First-principles data

When the reaction Mo(cht)(CO)3 → Mo(cht)(CO)2* + CO* (and then CO leaves to the gas; Mo(cht)(CO)3 = tricarbonyl(cycloheptatriene)molybdenum) at a full inhibitor layer of pyridine (bound by pyridine → C5H4N* + ½ H2; 4.5 per nm²), less one molecule per cell, on clean TiN(100) surface (cell footprint 1.78 nm²) is calculated with r2SCAN+rVV10 (remark: a spectator ligand has slipped on or left its metal; an unconfirmed saddle), the Bader partial charge on the reacting Ti atom in the transition-state structure is 1.96 e, the Bader partial charge on the reacting Mo atom in the transition-state structure is 1.38 e and the Bader partial charge on the reacting C atom in the transition-state structure is 1.02 e.